Computed values

RPBE ΔSCF on r2SCAN+rVV10 geometries run on W(110) slab with a p(2×1) array of O adatoms in threefold-coordinated hollows (½ monolayer), surface W atom (bonded to 2 O and 10 W, and to Cl of the adsorbate; 1.1 Å below the adsorbate-free surface's top heavy atom) beside reacted MoO2Cl2 (split into ClMoO2 (on W) and Cl (on W)), surface coverage 0.88 nm⁻² (remark: its lab check passed, but had no case like this; other products may be lower) finished: E_B(W 4f7/2) (E_F = 0, calibrated to one experimental line) = 31.90 eV, XPS chemical shift of W 4f7/2 from the substrate component = 0.51 eV
PBEsol ΔSCF on r2SCAN+rVV10 geometries run on adsorbate-free Al (111) facet, W atom (in F4W; bonded to 4 F, and to Al of the surface) of the adsorbed product of the step WF5* → WF4* + F* (earlier: WF6 dissociates at its bond to F), surface coverage 0.91 nm⁻² (remark: its lab check passed, but had no case like this; not fully relaxed in its magnetic state; may be in another magnetic state; its calibration, in a metal, may not carry over; the product may have lower forms; less sure for a transition metal in a compound) finished: E_B(W 4f7/2) (E_F = 0, calibrated to one experimental line) = 32.07 eV
PBEsol ΔSCF on r2SCAN+rVV10 geometries run on bare C54-TiSi2(001), W atom (bonded to 4 N, and to 2 Si of the surface) of intact adsorbed W(NtBu)2(NMe2)2, coverage 0.64 per nm² (remark: its lab check passed, but had no case like this; the thin slab distorts; the surface is metastable, as it has a lower form; partly dissociated, with a bond stretched by over 18%; its calibration, in a metal, may not carry over; a bond of the surface opens; less sure for a transition metal in a compound) finished: E_B(W 4f7/2) (E_F = 0, calibrated to one experimental line) = 31.95 eV